Simulation summary

Task: estimate the transition-state theory on RPBE//r2SCAN+rVV10 result for the etch step (*Ge)2(*GeH)SiF + HF(g) → (*Ge)2SiF2 + *GeH2 (HF breaking the Si-Ge dimer bond; Ge in place of three of the site's Si neighbours) on Si(100)-(2×1), with one H on each dimer atom (1.18 nm² cell) (remark: r2SCAN+rVV10 missed its lab check on barriers).
Answer: common logarithm of the reaction frequency per free site in s⁻¹ at 25 °C, gas supplied at 1 Torr -18.9, common logarithm of the reaction frequency per free site in s⁻¹ at 250 °C, gas supplied at 1 Torr -9.4 and common logarithm of the reaction frequency per free site in s⁻¹ at 600 °C, gas supplied at 1 Torr -4.3

Task: estimate the transition-state theory on HSE06-D3(BJ)//r2SCAN+rVV10 result for the reaction C3H8(g) → CH(CH3)2* + H* (dissociative adsorption; CH(CH3)2 goes to the Al rest atom and H to the Al adatom) at an adatom and the nearest rest atom (bare Al and bare Al) on clean (2×2)-reconstructed AlN(0001) with aluminum adatoms (1.00 nm² supercell) (remark: r2SCAN+rVV10 missed its lab check on barriers).
Answer: log10 of the number of barrier crossings per second per free site from the gas at 1 Torr, 1100 °C 0.0, log10 of the number of barrier crossings per second per free site from the gas at 1 Torr, 1350 °C 0.5 and log10 of the number of barrier crossings per second per free site from the gas at 1 Torr, 1600 °C 0.8